{"formula": "Cs4TlBi3", "sg": "Pmm2", "case": "neutral Tl-on-Bi antisite (site 2 of 3), 32-atom cell, from the pure elements", "xc": "r²SCAN+SOC", "defect formation enthalpy ΔH_f [eV]": 1.16}
{"formula": "GaAl3PAs3", "sg": "No. 156", "case": "neutral aluminum-site vacancy (next to 4 As), 32-atom supercell, referenced to the pure elements", "xc": "PBEsol+D3", "remark": "doubtful: it includes the strain energy of another functional's geometry", "defect formation enthalpy ΔH_f [eV]": 3.81}
{"formula": "Zr2TiSn2Se10", "sg": "No. 12", "case": "neutral selenium-site vacancy (next to 2 Ti and 1 Zr), 30-atom supercell, referenced to the pure elements", "xc": "r²SCAN+D3(BJ)", "defect formation enthalpy ΔH_f [eV]": 2.56}
{"formula": "Ti2Rh6B", "sg": "Fm-3m", "case": "neutral Ti vacancy, 36-atom cell, from the pure elements", "xc": "DFT-HSE06", "remark": "doubtful: it includes the strain energy of another functional's geometry", "defect formation enthalpy ΔH_f [eV]": 5.16}
{"formula": "Sc8C3NS3", "sg": "No. 166", "case": "neutral carbon-site vacancy, 30-atom supercell, referenced to the pure elements", "xc": "SevenNet-0 (machine-learned potential)", "defect formation enthalpy ΔH_f [eV]": 2.19}
{"formula": "Zn8S5SeTe2", "sg": "P3m1", "case": "neutral Se-on-S antisite (site 2 of 5), 48-atom cell, from the pure elements", "xc": "PET-OMat-S (machine-learned potential)", "defect formation enthalpy ΔH_f [eV]": 0.13}
{"formula": "NbIr8", "sg": "I4/mmm", "case": "neutral Nb-on-Ir antisite (next to 11 Ir and 1 Nb), 27-atom cell, Nb-rich", "xc": "SCAN", "remark": "doubtful: it includes the strain energy of another functional's geometry", "defect formation enthalpy ΔH_f [eV]": -1.76}
{"formula": "ZnIn3AsSe4", "sg": "No. 1", "case": "neutral argon at an interstitial site, 36-atom supercell, referenced to the pure elements", "xc": "r²SCAN+D3(BJ)-ATM", "remark": "doubtful: it includes the strain energy of another functional's geometry", "defect formation enthalpy ΔH_f [eV]": 2.19}
{"formula": "Ga6Al2P5As3", "sg": "Pm", "case": "neutral P interstitial, 32-atom cell, from the pure elements", "xc": "MS2", "remark": "doubtful: it includes the strain energy of another functional's geometry", "defect formation enthalpy ΔH_f [eV]": 3.30}
{"formula": "Y4Au3Al", "sg": "No. 25", "case": "neutral antisite gold on the yttrium sublattice (next to 4 Al and 3 Au), 32-atom supercell, referenced to the pure elements", "xc": "DFT-r2SCAN", "defect formation enthalpy ΔH_f [eV]": 0.67}
{"formula": "Sc5In3N8", "sg": "No. 47", "case": "neutral nitrogen-site vacancy (site 3 of 4), 32-atom supercell, referenced to the pure elements", "xc": "MACE-MPA-0 (machine-learned potential)", "defect formation enthalpy ΔH_f [eV]": 2.36}
{"formula": "Fe5GaGe2", "sg": "I4/mmm", "case": "neutral Fe vacancy (next to 8 Fe), 32-atom cell, from the pure elements", "xc": "GAM", "remark": "doubtful: it includes the strain energy of another functional's geometry", "defect formation enthalpy ΔH_f [eV]": 2.71}